crystal	space group	case	method	remark	²⁷Al quadrupolar coupling constant [MHz]	spin density integrated over the atom's Voronoi cell [electrons]
wurtzite aluminium nitride	P63mc	Ge-for-Al substitution adjacent to a Si-for-Al substitution, charge -1, spin 1/2, about Cs symmetry, nucleus: Al with 4 N at 1.87 to 1.92 Å, 2.86 Å from the atom with the most spin, mean of 2 alike	DD-PBE0 on HSE06 geometries	this charge is never the stable one	-2.88	0.056
sapphire (aluminum(III) oxide)	-	Y-for-Al substitution adjacent to a Zn-for-Al substitution, charge 0, spin 1/2, about C1 symmetry, nucleus: Al with 6 O at 1.84 to 1.98 Å, 1.87 Å from the atom with the most spin	DD-PBE0 on HSE06 geometries	-	-2.07	-0.007